DFT results

Task: estimate the RPBE ΔSCF on r2SCAN+rVV10 geometries result for a surface Ta atom (bonded to 5 N, and to Si of the adsorbate; 0.6 Å below the adsorbate-free surface's top heavy atom) beside intact adsorbed Si2Cl6 on bare cubic TaN(100), distorted (coverage 0.65 per nm²) (remark: its lab check passed, but had no case like this; the thin slab distorts; the surface is metastable, as it has a lower form; partly dissociated, with a bond stretched by over 18%; the slab is probably too thin, so it may be 0.4 eV off).
Answer: tantalum 4f7/2 core-electron binding energy shift (ΔCEBE) from the same level in the substrate -0.28 eV

Q: What does HSE06 ΔSCF on r2SCAN+rVV10 geometries give for a Ta atom (in C8H24N4Ta; bonded to 4 N, and to 2 O of the surface) of the adsorbed product of the step O-H* + Ta(NMe2)5 → O-Ta(NMe2)4* + HNMe2 on amorphous Ta2O5 bearing 4.7 OH groups per square nanometer (areal coverage of 0.79 per square nanometer) (remark: not checked against measurements; one small patch, and a learned potential made the glass; the surface is metastable, as it has a lower form; the product may have lower forms; less sure for a transition metal in a compound)?
A: The Ta 4f7/2 core-level shift vs. Ta bonded to 5 N in gas-phase pentakis(dimethylamido)tantalum is 0.04 eV.

Q: What does HSE06 ΔSCF on r2SCAN+rVV10 geometries give for a Ta atom (in C16H40N4Ta, which has no bond to the surface; bonded to 4 N) of reacted Ta(NtBu)(NEt2)3 (turned into C16H40N4Ta (with H from the slab, with no bond to the surface)) on β-Si3N4(0001) with 6.0 OH and 6.0 NH per nm² (coverage 0.67 per nm²) (remark: not checked against measurements; the surface is metastable, as it has a lower form; other products may be lower; less sure for a transition metal in a compound)?
A: The core-level Ta 4f7/2 binding-energy shift (relative to Ta bonded to 4 N in gaseous Ta(NtBu)(NEt2)3) is 1.34 eV.

Q: What does PBEsol ΔSCF on r2SCAN+rVV10 geometries give for a Ta atom (in Cl4Ta; bonded to 4 Cl, and to 2 O of the surface) of reacted TaCl5 (split into Cl4Ta (on O and Zn) and Cl (on Zn)) on hydroxyl-terminated wurtzite ZnO(0001) with bridging OH at a surface density of 5.6 nm⁻² (areal coverage of 0.92 per square nanometer) (remark: not checked against measurements; the slab has an unscreened polarization field; other products may be lower; less sure, as electrons probably drifted into a level that the hole pulls down; less sure for a transition metal in a compound)?
A: The shift in Ta 4f7/2 core ionisation energy relative to tantalum attached to 5 Cl in TaCl5 gas is -4.24 eV.

Q: What does r2SCAN ΔSCF on r2SCAN+rVV10 geometries give for a Ta atom (in C6H20N4Ta; bonded to 4 N, and to O of the surface) of the adsorbed product of the step O-Ta(NMe2)4* + NH3 → O-Ta(NH2)(NMe2)3* + HNMe2 (earlier: Ta(NMe2)5 binds at O-H and loses NMe2 as HNMe2) on (101) surface of α-cristobalite SiO2 with a single-silanol density of 4.9 nm⁻² (areal coverage of 0.61 per square nanometer) (remark: not checked against measurements; the product may have lower forms; less sure for a transition metal in a compound)?
A: The Ta 4f7/2 core-level shift vs. Ta bonded to 5 N in gas-phase pentakis(dimethylamido)tantalum is 1.30 eV, the initial-state part of the Ta 4f7/2 shift (relative to Ta bonded to 5 N in gaseous Ta(NMe2)5) is 1.63 eV and the final-state (screening) part of the Ta 4f7/2 shift (relative to Ta bonded to 5 N in gaseous Ta(NMe2)5) is -0.33 eV.

Task: estimate the r2SCAN ΔSCF on r2SCAN+rVV10 geometries result for a Ta atom (in C12H29N3Ta; bonded to 3 N, and to 2 O of the surface) of the adsorbed product of the step O-H* + Ta(NtBu)(NEt2)3 → O-Ta(NtBu)(NEt2)2* + HNEt2 on amorphous InGaZnO4 with 6.9 OH per nm² (coverage 0.86 per nm²) (remark: not checked against measurements; one small patch, and a learned potential made the glass; the surface is metastable, as it has a lower form; the product may have lower forms; less sure for a transition metal in a compound).
Answer: core-level Ta 4f7/2 binding-energy shift (relative to Ta bonded to 4 N in gaseous Ta(NtBu)(NEt2)3) 0.13 eV, initial-state part of the Ta 4f7/2 shift (relative to Ta bonded to 4 N in gaseous Ta(NtBu)(NEt2)3) 0.89 eV and final-state (screening) part of the Ta 4f7/2 shift (relative to Ta bonded to 4 N in gaseous Ta(NtBu)(NEt2)3) -0.76 eV